First-principles data

## SiClCH3 adsorbed on Ni/Si-terminated NiSi(010) (axes b < a < c)
rev-vdW-DF2 results
net Bader charge of the adsorbate: -0.08 e
ΔWF on adsorption, 1.16 nm² per adsorbate: -0.38 eV
highest adsorbate normal-mode frequency (harmonic approximation): 3028 cm-1

## adsorbed CH₃C(CH)CH₂ on θ-CuAl₂(101) with mixed Al/Cu termination
rev-vdW-DF2 results
net Bader charge of the adsorbate: -1.34 e
ΔWF on adsorption, 1.41 nm² per adsorbate: -0.28 eV
highest adsorbate normal-mode frequency (harmonic approximation): 3023 cm-1

## Rh(Me-amd)(CO)2 adsorbed on Rh(111) precovered with 10.2 H per nm², 1.57 nm² cell, Me-amd: N,N'-dimethylacetamidinate
rev-vdW-DF2 results
remark: a ligand is bound by another atom than usual
net Bader charge of the adsorbate: -0.22 e
work-function difference between the surface with and without the adsorbate: -0.94 eV
highest adsorbate normal-mode frequency (harmonic approximation): 3041 cm-1

## CH4 adsorbed on Si-terminated MnP-type RhSi(011) (axes b < a < c) precovered with 8.8 CH3 per nm², in-plane cell area 1.58 nm²
rev-vdW-DF2 results
remark: the layer rearranges into a lower form than its reference; the search may have missed a lower arrangement of the layer
net Bader charge of the adsorbate: 0.00 e
work-function difference between the surface with and without the adsorbate: -0.01 eV
highest adsorbate normal-mode frequency (harmonic approximation): 3058 cm-1